crystal & space group & system & method & remark & result \\
\hline
Mg2HgZn2Se5 & I-4m2 & P at the Se position (PSe) (next to 4 Mg), 1/25 substitution & DFT-PBEsol & - & ΔE_sub 2.83 eV \\
Al6As5P & Cm & - & DFT-PBEsol & doubtful & electron effective mass 0.31 m₀ \\
(11-20)-oriented BaMoF6 surface & R-3m & 3.7 Å thick film & PBEsol+SOC & - & EA 4.64 eV \\
Ba2Se3S & P1 & neutral vacancy on the Ba sublattice (VBa) (site 2 of 2), pure-element reservoirs, 36-atom supercell & DFT-HSE06 & doubtful: it includes the strain energy of another functional's geometry & formation energy E_f 7.31 eV \\
(11-20)-oriented Ir2PdNi surface & R-3m & 8.1 Å thick film & vdW-DF-cx & doubtful: it includes the strain energy of another functional's geometry & surface formation energy 3.22 J/m2 \\
CuCr2Te4 & I41/amd & Fe at the Cu position (FeCu), 1/4 substitution & v2-sregTM & doubtful & electronic DOS in a window of about ±0.4 eV centered on the Fermi energy 0.400 states/eV per atom; DOS spin polarization near E_F -8.49 %; total magnetic moment per cell 26.62 Bohr magnetons \\
Fe2Co3 & I4/mmm & - & DFT-PBEsol & - & lattice parameter a 2.796 Å; length of lattice vector c 13.94 Å \\
L10 CoPt & P4/mmm & As substituting for Co, 1 in 16 & DFT-r2SCAN & - & maximum spin magnetic moment on a single atom 2.208 Bohr magnetons \\
Pt3TeS4Se & - & neutral Se-on-S antisite (site 2 of 2) in a sheet, 36-atom cell & r2SCAN+rVV10 & doubtful & ionization energy 5.64 eV \\
(010)-oriented InAlSe2 surface & P-1 & 5.0 Å thick film & DFT-HSE06 & - & EA 3.43 eV \\
MgPtIn & - & (100) slab, thickness ~14 Å, Ga replacing the outermost In atoms & DFT-PBEsol & - & electronic DOS in a window of about ±0.2 eV centered on the Fermi energy 0.254 states/eV per atom \\
Y3IrRhPtZn3 & P3 & neutral interstitial Rh (Rh_i), 27 atoms per supercell & DFT-PBEsol & - & electronic DOS in a window of about ±0.4 eV centered on the Fermi energy 0.509 states/eV per atom \\
Cs2Hg3Sn2S8 & P-1 & - & DFT (LDA) & doubtful: it includes the strain energy of another functional's geometry & heat of formation -0.62 eV atom⁻¹ \\
ZrTi3Pd12 & P4/mmm & neutral vacancy on the Ti sublattice (VTi) (site 1 of 2), 32 atoms per supercell & v2-sregTM & - & electronic DOS in a window of about ±0.4 eV centered on the Fermi energy 0.434 states/eV per atom \\
Cd6NiPtAu4 & I4/mmm & - & PET-OMat-S (machine-learned potential) & - & shear sound speed (polycrystalline) 1.220 km s⁻¹; θ_D from the mean sound velocity 155.8 K \\
Ca3Mg7Zn4 & C2/m & In at the Mg position (InMg) (3-fold site), 1/21 substitution & DFT-HSE06 & - & electronic DOS in a window of about ±0.4 eV centered on the Fermi energy 0.456 states/eV per atom \\